DFT results

crystal, space group, case, method, remark, result, experiment
Ti3MoCu4, R-3m, -, MACE-MPA-0 (machine-learned potential), -, lowest optical phonon frequency at Γ (imaginary shown as negative) 70.48 cm^-1, -
tetragonal NpS2, P4/nmm, -, PET-OMat-S (machine-learned potential), -, mean atomic volume 20 A^3/atom, -
orthorhombic Ir3Co4, Immm, -, SevenNet-0 (machine-learned potential), -, incompressibility 264 GPa, -
tetragonal ordered Ta0.5Nb0.5Sn2, I422, +4.5% isotropic strain within the (110) plane, SevenNet-l3i5 (machine-learned potential), -, strain energy per atom 39.66 meV/atom; mean in-plane stress (negative in compression) 5.565 GPa, -
trigonal V6CrGe, P3, -, PET-OMat-S (machine-learned potential), -, G_VRH 77.97 GPa; E_VRH 205.2 GPa; highest zone-center phonon frequency of the computed cell 314.9 cm^-1; relative energy vs. Pm-3 ordering -23.36 meV/atom; Hill-averaged Poisson ratio 0.316; aggregate compressional wave velocity V_P 6.555 km/s, -
orthorhombic MgHg2Te3, Imm2, -, LDA, -, formation energy from the elements -0.4 eV per atom, -
Sn4SeS3Te4, Cm, +3.6% shear strain between [010] and [100], r²SCAN+D3(BJ), -, electronic density of states near the Fermi level (within about 0.4 eV) 0.176 states/eV per atom; strain energy per atom 1.061 meV/atom; σ_shear 0.337 GPa, -
trigonal Hf2MoSe2Te4, P3m1, -, rev-vdW-DF2, -, electronic density of states near the Fermi level (within about 0.2 eV) 0.456 states/eV per atom, -
monoclinic MnVSe3, P21/m, +0.75% isotropic strain within the (001) plane, rVV10, -, mean atomic volume 20 A^3/atom, -
BaSrCu2Si2, P-6m2, -, PET-OMAD-S (machine-learned potential), -, incompressibility 55 GPa, -
cubic MgIn3, Pm-3m, -, GGA-PBEsol, -, ρ_calc 6.431 g cm⁻³; mean NN distance 3.229 angstrom; a-axis length 4.566 angstrom; mean bond length between the In site and its 12 nearest neighbours 3.229 angstrom, a = 4.6 Å (L1_2 (AuCu3 type))
tetragonal NbPt3, I4/mmm, +2.4% isotropic strain within the (001) plane, GGA-PBEsol, "doubtful: the average over energy may be far from the value at the Fermi level itself, and can even change the other way", electronic density of states near the Fermi level (within about 0.2 eV) 0.484 states/eV per atom, -
triclinic C17H10N5O8Se4, P-1, -, r²SCAN+D3(BJ), -, mean atomic volume 12 A^3/atom, -
W3Te4, P63/m, -, LDA, -, formation energy from the elements 0.2 eV per atom, -
tetragonal CrPd5P, P4/mmm, -, MACE-MPA-0 (machine-learned potential), -, formation energy from the elements -0.3 eV per atom, -
Rb2MoOCl5, I4mm, -, DD-r²SCANH, -, total magnetic moment per atom 0.1 μB per atom, -
rhombohedral Na5AgAs2, R-3m, -, GGA-PBEsol, -, calculated bandgap energy 0.3 eV, -
Al5N3PSb, R3m, -, GGA-PBEsol, -, formation energy from the elements -0.8 eV per atom, -
orthorhombic PdS2, Pnnm, "+3.6% (100) biaxial strain, out-of-plane dimension fixed", HSE, -, electronic density of states near the Fermi level (within about 0.2 eV) 0.381 states/eV per atom, -
orthorhombic V2CoGa, Immm, -, r²SCAN, -, mean atomic volume 12 A^3/atom, -
beta-quartz-type AlPO4, -, -2% isotropic strain within the (0001) plane, HSE06@PBE, -, calculated bandgap energy 7.5 eV, unstrained AlPO4 (phase not stated): optical gap 8.1 eV
cubic Cs2LiYI6, Fm-3m, -, GGA-PBEsol, -, calculated minimum direct band gap 2.900 eV, -
hexagonal Hf3Zr3CoSb2, P-62m, -, rSCAN, -, electronic density of states near the Fermi level (within about 0.2 eV) 0.715 states/eV per atom, -
orthorhombic Pd10Au2In3Bi, Pmmm, -, AM05, doubtful: it includes the strain energy of another functional's geometry, formation energy from the elements -0.4 eV per atom, -
hexagonal Cr4MoN3, P63/mmc, -, r²SCAN, -, formation energy from the elements -0.4 eV per atom, -
tetragonal Ta6Mo, I4/mmm, -, PET-OMAD-S (machine-learned potential), -, mean atomic volume 17 A^3/atom, -
monoclinic Zn3Hg5Se4Te4, Cm, "P1 configuration, 58% heteroatomic pairs", r²SCAN, -, mean atomic volume 30 A^3/atom, -
tetragonal PuGe3, P4/mmm, -, r²SCAN, -, electronic density of states near the Fermi level (within about 0.4 eV) 0.972 states/eV per atom; maximum local spin moment 5.087 μ_B, -
monoclinic Sr2BiSbO6, C2/m, -, GGA-PBEsol, -, ρ_calc 6.788 g cm⁻³; mean NN distance 2.135 angstrom; a-axis length 10.13 angstrom; cell parameter along the b axis 5.907 angstrom; c-axis length 5.968 angstrom; conventional unit cell angle β 124.4 °, -
CoAsO4, Pnc2, -, PBE0, -, calculated bandgap energy 4.1 eV, -
Li5RuO4, C2/m, -, GGA-PBEsol, -, total magnetic moment per atom 0.3 μB per atom, -
SrCaPdNiAs4, P1, -, MS-PBEl, -, calculated bandgap energy 0.0 eV, -